DFT results

[rev-vdW-DF2] single tungsten solute atom on a substitutional site 2.1 Å below the (0001) surface of ruthenium (remark: this method missed its lab check on pure metals): substitutional formation energy E_form (W supplied by solid tungsten, Ru removed to solid ruthenium) = -0.62 eV, ΔE_seg (this site minus the equivalent site at 4.2 Å depth) = -0.41 eV
[BEEF-vdW on rescaled rev-vdW-DF2 geometries] Si-terminated (112) slab of tetragonal MoSi₂ with P substituted at one Si site 0.5 Å below the surface (remark: the same calculation in rev-vdW-DF2 missed its lab check on pure metals): formation energy of substitutional P at the Si site relative to PH₃(g) − 3/2 H₂(g) and Si(s) = -0.60 eV, ΔE_seg (this site minus the equivalent site at 4.4 Å depth) = -0.50 eV
[RPBE on rescaled rev-vdW-DF2 geometries] B in place of one Si atom 2.8 Å below the Si/Ti-terminated C54-TiSi2(131) surface, axes a < b < c (remark: the same calculation in rev-vdW-DF2 missed its lab check on pure metals): formation energy of substitutional B at the Si site relative to BH₃(g) − 3/2 H₂(g) and Si(s) = 0.65 eV, ΔE_seg (this site minus the equivalent site at 4.6 Å depth) = -0.21 eV
[RPBE on rescaled rev-vdW-DF2 geometries] single titanium solute atom on a substitutional site 2.2 Å below the (111) surface of rhodium (remark: the same calculation in rev-vdW-DF2 missed its lab check on pure metals): substitutional formation energy E_form (Ti supplied by solid titanium, Rh removed to solid rhodium) = -2.87 eV, ΔE_seg (this site minus the equivalent site at 4.3 Å depth) = -0.55 eV